Calculations on an O atom (bonded to 1 Ga and 2 Zn at 1.83 to 1.93 Å) in non-crystalline InGaZnO4 (defect-free quenched configuration #6) with LAK on r2SCAN geometries (remark: such values missed their lab check; a learned potential made the glass) yield a ¹⁷O quadrupole coupling constant (C_Q) of 2.59 MHz.